crystal; symmetry; functional; Fermi-level density of states [per eV per atom]
AgZn5Al6; Cmmm; r2SCAN; 0.29
RbLiPaTe4; P2_1/m; r2SCAN+rVV10; 0.15
K2Ce2PuS6; C2/m; r2SCAN+rVV10; 1.12
CoMnGaSe4; P4_122; r2SCAN; 0.14
Pd5InSi; P4/mmm; r2SCAN; 0.27
Hf3Mo2Au; P4/mmm; r2SCAN; 0.84
ZrPdCuSi2; I-4m2; r2SCAN; 0.26
BaMgZn2Ge2; P-3m1; r2SCAN; 0.16
CaY2Cu3; P4/mmm; r2SCAN; 0.61
V2CP MAX phase; -; r2SCAN; 0.41
SnSb3; Pmm2; r2SCAN+rVV10; 0.44
Sc3Pd12In; P4/mmm; r2SCAN; 0.62
MgRuZn2; P4/mmm; r2SCAN; 0.42
Ti11Ni4; P4_2/mnm; r2SCAN; 0.86
FeCo2; Cmmm; r2SCAN; 0.68
Zr2V3Mo; R-3m; r2SCAN; 1.23
FeRu2Ir6; C2/m; r2SCAN; 0.89
La4FeGa; P-1; r2SCAN; 0.83
Ta2NbIn; P4/mmm; r2SCAN; 0.48
AgSn2TeSe2; Cmc2_1; r2SCAN+rVV10; 0.41
Sc2CoCuGa4; Amm2; r2SCAN; 0.39
SrMn2O6; P-31m; r2SCAN+U; 0.43
Mn2Al; I4/mmm; r2SCAN; 0.77
LaYbS3; Cmcm; r2SCAN; 0.16